- amorphous InGaZnO4, Ga atom (bonded to 5 O; to 6 O without the defect; 2.54 Å from the defect) at an O vacancy (charge 0; the missing O was bonded to 1 In, 2 Ga and 1 Zn; nearest metals In at 1.6 Å, Zn at 2.0 Å, Ga at 2.3 Å, Ga at 2.5 Å and Ga at 2.8 Å): r²SCAN (remark: such values missed their lab check; a learned potential made the glass) ⁷¹Ga NMR quadrupolar coupling parameter C_Q -17.3 MHz, EFG asymmetry parameter η 0.85
- a-Ga2O3, Ga atom (bonded to 5 O; 3.89 Å from the defect) at an O vacancy holding one H (charge +1; as H on metal; the missing O was bonded to 3 Ga; nearest metals Ga at 1.8 Å, Ga at 1.9 Å, Ga at 2.4 Å, Ga at 3.3 Å and Ga at 3.6 Å): r²SCAN (remark: such values missed their lab check; a learned potential made the glass) ⁷¹Ga NMR quadrupolar coupling parameter C_Q -17.4 MHz, EFG asymmetry parameter η 0.79
- amorphous oxide with a metal composition of In:Ga:Zn = 2:1:2, Ga atom (bonded to 5 O at 1.83 to 2.20 Å), no defects, quench #2: HSE06 on r2SCAN geometries (remark: such values missed their lab check; a learned potential made the glass) ⁷¹Ga NMR quadrupolar coupling parameter C_Q -32.4 MHz